Calculated properties

crystal; system; functional; remark; result
amorphous InZnO_x (In/Zn = 1/3); 54 Zn atoms, melt-quench model no. 7, without defects; HSE06 on r²SCAN geometries; "such values missed their lab check; a learned potential made the glass"; "mean absolute ⁶⁷Zn quadrupolar coupling constant C_Q over all sites 19.4 MHz; mean abs(C_Q) of ⁶⁷Zn (45 sites, Zn–O CN = 4) 18.9 MHz; mean abs(C_Q) of ⁶⁷Zn (8 sites, Zn–O CN = 5) 19.2 MHz"
amorphous In-Ga-Zn-O (In:Ga:Zn = 1:4:1); 12 Zn atoms, melt-quench model no. 3, without defects; HSE06 on r²SCAN geometries; "such values missed their lab check; a learned potential made the glass"; "mean absolute ⁶⁷Zn quadrupolar coupling constant C_Q over all sites 23.5 MHz; mean abs(C_Q) of ⁶⁷Zn (9 sites, Zn–O CN = 4) 24.4 MHz; mean abs(C_Q) of ⁶⁷Zn (3 sites, Zn–O CN = 5) 20.8 MHz"
amorphous GaZnO_x (Ga/Zn = 1/1); 36 Zn atoms, melt-quench model no. 5, without defects; HSE06 on r²SCAN geometries; "such values missed their lab check; a learned potential made the glass"; "mean absolute ⁶⁷Zn quadrupolar coupling constant C_Q over all sites 24.0 MHz; mean abs(C_Q) of ⁶⁷Zn (3 sites, Zn–O CN = 3) 48.1 MHz; mean abs(C_Q) of ⁶⁷Zn (26 sites, Zn–O CN = 4) 21.5 MHz; mean abs(C_Q) of ⁶⁷Zn (6 sites, Zn–O CN = 5) 21.8 MHz"
amorphous GaZnO_x (Ga/Zn = 1/2); 48 Zn atoms, melt-quench model no. 7, without defects; HSE06 on r²SCAN geometries; "such values missed their lab check; a learned potential made the glass"; "mean absolute ⁶⁷Zn quadrupolar coupling constant C_Q over all sites 24.4 MHz; mean abs(C_Q) of ⁶⁷Zn (45 sites, Zn–O CN = 4) 23.4 MHz"
amorphous InZnO_x (In/Zn = 1/2); 48 Zn atoms, melt-quench model no. 6, without defects; DFT-r2SCAN; "such values missed their lab check; a learned potential made the glass"; "mean absolute ⁶⁷Zn quadrupolar coupling constant C_Q over all sites 19.3 MHz; mean abs(C_Q) of ⁶⁷Zn (42 sites, Zn–O CN = 4) 19.9 MHz; mean abs(C_Q) of ⁶⁷Zn (6 sites, Zn–O CN = 5) 15.0 MHz"
amorphous In-Ga-Zn oxide (In:Ga:Zn = 3:2:1); 12 Zn atoms, defect-free, quenched sample 8; DFT-r2SCAN; "such values missed their lab check; a learned potential made the glass"; "mean absolute ⁶⁷Zn quadrupolar coupling constant C_Q over all sites 20.1 MHz; mean abs(C_Q) of ⁶⁷Zn (8 sites, Zn–O CN = 4) 21.8 MHz; mean abs(C_Q) of ⁶⁷Zn (4 sites, Zn–O CN = 5) 16.6 MHz"
amorphous In-Ga-Zn-O (In:Ga:Zn = 2:1:2); no defects introduced; r²SCAN with semicore states; "such values missed their lab check; a learned potential made the glass"; "mean size of the quadrupole coupling C_Q of ⁶⁷Zn, highest of 7 quenched samples 24.8 MHz; 1σ dispersion of the mean absolute C_Q(⁶⁷Zn) over 7 quenched samples 1.9 MHz; mean size of the quadrupole coupling C_Q of ⁷¹Ga, mean over 7 quenched samples 17.9 MHz; mean size of the quadrupole coupling C_Q of ⁷¹Ga, lowest of 7 quenched samples 16.8 MHz; mean size of the quadrupole coupling C_Q of ⁷¹Ga, highest of 7 quenched samples 20.2 MHz; 1σ scatter of the mean absolute C_Q = e²qQ/h of ⁷¹Ga over 7 quenched samples 1.2 MHz"
amorphous GaZnO_x (Ga/Zn = 1/5); no defects introduced; LAK on r²SCAN geometries; "such values missed their lab check; a learned potential made the glass"; "mean size of the quadrupole coupling C_Q of ⁶⁷Zn, highest of 7 quenched samples 23.6 MHz; 1σ dispersion of the mean absolute C_Q(⁶⁷Zn) over 7 quenched samples 0.7 MHz; mean size of the quadrupole coupling C_Q of ⁷¹Ga, mean over 7 quenched samples 15.3 MHz; mean size of the quadrupole coupling C_Q of ⁷¹Ga, lowest of 7 quenched samples 13.6 MHz; mean size of the quadrupole coupling C_Q of ⁷¹Ga, highest of 7 quenched samples 17.9 MHz; 1σ scatter of the mean absolute C_Q = e²qQ/h of ⁷¹Ga over 7 quenched samples 1.6 MHz"